First-principles data

P diffusion along the Σ5 (210)[001] symmetric tilt grain boundary in fcc Rh by RPBE (remark: the same calculation in r2SCAN missed its lab check) → substitutional P energy relative to the most stable P site there 0.18 eV, energy of substitutional P paired with an Rh-site vacancy, relative to the lowest-energy P state there 1.15 eV, relative energy of the P interstitial or interstitialcy, referenced to the most stable P state there 0.00 eV